Calculated properties

Compound & System & Theory & Remark & Fluorine binding energy at ε$_F$ = ε$_{VBM}$(Si), taking interstitial F at a depth of 7.0 Å in Si as the reference (positive when binding is favourable) [eV] & Binding energy E$_B$ (reference: F interstitial 7.0 Å into the Si, E$_F$ = (E$_C$ + E$_V$)/2 in Si, positive means bound) [eV] & Fluorine binding energy relative to its interstitial position 7.0 Å into the silicon (Fermi energy at the conduction-band minimum of Si, positive if favourable) [eV] \\
\hline
silicon dangling bond with three silicon neighbors after fluorine addition, close to the interface of SiO$_2$ with Si(001) & Si side of interface 2, d = 0.8 Å & HSE & one site in one model; the site was built around H, so may be tight; a lower structure may be missing; not checked against measurements & 2.38 & 2.94 & 2.63 \\